DFT results

Task: estimate the DFT (r2SCAN) result for monoclinic CoNi$_2$ (space group No. 12).
Answer: average partial charge on cobalt by Bader partitioning 0.17 e and average partial charge on nickel by Bader partitioning -0.08 e